Computed values

FeCo<sub>3</sub> (Pmm2), (010) plane strained biaxially by -3%, remaining dimensions unchanged
functional: SevenNet-l3i5 (machine-learned potential)
E(ε) − E(0): 17.57 meV per atom
average in-plane stress (σ<sub>xx</sub> + σ<sub>yy</sub>)/2 (tensile > 0): -9.757 GPa

AlBN<sub>2</sub> (P3m1), (0001) plane strained biaxially by -3.6%, remaining dimensions unchanged
functional: SevenNet-l3i5 (machine-learned potential)
E(ε) − E(0): 41.61 meV per atom
average in-plane stress (σ<sub>xx</sub> + σ<sub>yy</sub>)/2 (tensile > 0): -23.76 GPa

Ge<sub>3</sub>Si<sub>5</sub> (Cm), +0.75% strain applied along the [100] axis
functional: PET-OMat-S (machine-learned potential)
E(ε) − E(0): 0.587 meV per atom
uniaxial stress (+ tensile, − compressive): 1.132 GPa

WPdSi (Pnma), +2% biaxial strain in the (001) plane, other dimensions held
functional: PET-MAD-S 1.6 (machine-learned potential)
remark: doubtful: it relaxed to a cell whose proportions differ from the given one's by over 8%
E(ε) − E(0): 15.68 meV per atom
average in-plane stress (σ<sub>xx</sub> + σ<sub>yy</sub>)/2 (tensile > 0): 8.101 GPa

cubic K2SnBr6 (Fm-3m), +1.5% biaxial strain in the (001) plane
functional: DFT-PBEsol
E(ε) − E(0): 0.642 meV per atom
average in-plane stress (σ<sub>xx</sub> + σ<sub>yy</sub>)/2 (tensile > 0): 0.239 GPa

In<sub>4</sub>S<sub>3</sub>Se<sub>3</sub> (P2/m), (001) biaxial strain, ε = -3%
functional: PBE+D3(BJ)
E(ε) − E(0): 17.75 meV per atom
average in-plane stress (σ<sub>xx</sub> + σ<sub>yy</sub>)/2 (tensile > 0): -4.094 GPa

Sr<sub>2</sub>NiCoO<sub>6</sub> (P4/mmm), (100) biaxial strain, ε = -3.6%
functional: PET-OMat-S (machine-learned potential)
E(ε) − E(0): 23.67 meV per atom
average in-plane stress (σ<sub>xx</sub> + σ<sub>yy</sub>)/2 (tensile > 0): -9.443 GPa

WMo<sub>2</sub>S<sub>6</sub> (Cm), uniaxial ε_[010] = +1.5%, ε<sub>⊥</sub> = 0
functional: GFN1-xTB (tight binding)
remark: doubtful: it relaxed to a cell whose proportions differ from the given one's by over 8%
E(ε) − E(0): 2.039 meV per atom
uniaxial stress (+ tensile, − compressive): 2.447 GPa